Relaxed structures from a DFT study of interstitial F at the Σ11 (113)[1-10] symmetric tilt grain boundary in fluorite CoSi2

They can include metastable forms and reference structures, such as a clean host or a free molecule. Learned potentials proposed many of the starting structures, and made any amorphous part.

A slab (60 Co and 120 Si atoms, net moment 0.9 μB), relaxed in r2SCAN with the first 26 atoms held:
180
Lattice="9.3966 6.233 0 -5.638 6.233 0 0 0 36.9" pbc="T T F"
Si 1.898 6.158 16.86
Si 3.777 12.391 16.86
Si -1.894 6.297 16.988
Si 5.623 6.297 16.988
Co -0.006 2.196 17.152
Co 1.874 8.429 17.152
Si -3.769 4.502 17.34
Si 3.748 4.502 17.34
Si -0.004 4.662 17.339
Si 1.875 10.895 17.339
Co -3.834 6.801 18.39
Co 3.683 6.801 18.39
Co 0.057 6.857 18.439
Co 7.574 6.857 18.439
Si -1.757 2.994 18.504
Si 1.75 2.966 18.503
Si 0.123 9.226 18.504
Si 3.63 9.199 18.503
Si -3.775 4.689 19.567
Si 3.742 4.689 19.567
Si 0.009 4.753 19.599
Si 1.889 10.986 19.599
Si -1.894 6.41 19.857
Si 5.624 6.41 19.857
Si 0.006 0.122 19.954
Si 1.886 6.355 19.954
Si -0.046 3.308 6.503
Si 1.834 9.541 6.503
Co 0.043 5.592 6.836
Co 7.561 5.592 6.836
Si 0.107 7.899 7.226
Si 7.625 7.899 7.226
Si 1.734 1.738 7.259
Si 3.613 7.971 7.259
Si -1.783 6.136 7.973
Si 5.735 6.137 7.973
Si -5.604 6.227 7.971
Si 1.913 6.226 7.971
Co -1.922 8.365 8.243
Co 5.596 8.365 8.243
Co -0.018 2.236 8.614
Co 1.861 8.469 8.614
Si -3.781 4.382 8.699
Si 3.736 4.382 8.699
Si 0.026 4.477 8.771
Si 1.905 10.71 8.771
Si -1.975 2.722 9.588
Si 1.93 2.734 9.624
Si -0.096 8.955 9.588
Si 3.81 8.967 9.624
Co -1.923 5.003 9.906
Co 1.917 5.003 9.947
Co 5.594 5.003 9.905
Co 3.797 11.236 9.947
Si -1.896 7.275 10.335
Si 5.621 7.275 10.335
Si -0.006 0.995 10.457
Si 1.873 7.228 10.457
Si -0.017 5.571 11.121
Si 7.501 5.571 11.121
Si -3.75 5.571 11.177
Si 3.768 5.571 11.177
Co 1.9 1.592 11.617
Co -0.039 7.818 11.599
Co 3.779 7.825 11.616
Co 7.478 7.818 11.599
Si -1.896 3.873 11.956
Si 1.89 3.88 11.967
Si 5.622 3.873 11.955
Si 3.769 10.112 11.967
Si -0.013 2.16 12.794
Si -1.883 8.397 12.834
Si 1.866 8.393 12.794
Si 5.634 8.397 12.834
Co -0.008 4.466 13.111
Co 1.872 10.699 13.11
Co -3.758 4.452 13.177
Co 3.759 4.452 13.177
Si -3.767 6.714 13.621
Si 0 6.715 13.613
Si 3.751 6.714 13.621
Si 7.517 6.715 13.613
Si -1.875 5.024 14.346
Si 1.865 5.026 14.338
Si 5.642 5.024 14.347
Si 3.744 11.259 14.339
Co -0.007 1.048 14.875
Co -1.879 7.261 14.885
Co 1.873 7.281 14.874
Co 5.637 7.261 14.885
Si 3.762 3.314 15.136
Si -0.011 3.357 15.059
Si 5.642 9.548 15.136
Si 1.869 9.59 15.059
Si 1.946 1.595 16.057
Si 3.825 7.828 16.057
Si 7.436 7.849 16.075
Si -0.081 7.851 16.075
Co -1.856 3.929 16.401
Co 1.845 3.88 16.381
Co 5.661 3.929 16.4
Co 3.724 10.113 16.381
Co 1.867 4.016 20.526
Co -1.873 4.084 20.507
Co 5.642 4.077 20.497
Co 3.745 10.246 20.515
Si 1.884 1.735 20.761
Si -0.01 8.002 20.761
Si 3.757 7.97 20.764
Si 7.511 8.002 20.752
Si 3.771 3.456 21.741
Si 5.636 9.697 21.741
Si -0.013 3.461 21.75
Si 1.865 9.685 21.752
Co -0.005 1.175 21.933
Co 5.643 7.422 21.939
Co -1.881 7.406 21.954
Co 1.868 7.405 21.955
Si -1.884 5.166 22.526
Si 1.875 5.159 22.518
Si 5.647 5.179 22.506
Si 3.739 11.4 22.499
Si 0 6.845 23.225
Si -3.767 6.858 23.224
Si 3.761 6.854 23.198
Si 7.509 6.862 23.233
Co -3.801 4.611 23.709
Co 3.788 4.615 23.709
Co 1.876 10.845 23.72
Co 0.002 4.554 23.773
Si -0.008 2.242 23.947
Si -1.895 8.536 24.035
Si 1.881 8.542 24.012
Si 5.626 8.526 24.035
Si -1.968 4.022 24.818
Si 1.965 4.019 24.842
Si 5.645 4.057 24.904
Si 3.737 10.24 24.899
Co 3.736 7.927 25.226
Co 0.007 8.018 25.221
Co 1.807 1.756 25.272
Co 7.573 8.009 25.264
Si -3.774 5.716 25.709
Si 3.746 5.693 25.735
Si 7.534 5.724 25.711
Si 0.023 5.833 25.654
Co -0.001 3.436 26.096
Si -1.891 7.378 26.398
Si 5.636 7.408 26.435
Si -0.013 1.072 26.536
Si 1.861 7.4 26.497
Co -1.777 5.105 26.828
Co 1.787 5.087 26.894
Co 5.663 5.175 26.948
Co 3.741 11.327 26.972
Si 3.69 9.038 27.183
Si 0.033 9.114 27.229
Si -1.962 2.846 27.299
Si 1.905 2.819 27.341
Si -3.662 4.635 28.021
Si 3.754 4.529 28.073
Si 1.816 10.753 28.151
Co -1.837 8.478 28.34
Si -0.011 4.604 28.365
Co 5.536 8.61 28.37
Co -0.063 2.31 28.494
Co 1.878 8.506 28.576
Si 1.924 6.236 28.853
Si -1.833 6.253 28.9
Si 5.622 6.358 28.923
Si 0.036 0.082 28.989
Co 3.792 10.203 29.263
Si 7.4 8.023 29.6
Si -0.059 8.189 29.603
Si 1.938 1.767 29.652
Si 3.771 7.909 29.712
Co -3.718 5.703 29.966
Co 3.754 5.659 30.011
Si 3.663 3.417 30.397
Si 5.859 9.759 30.401
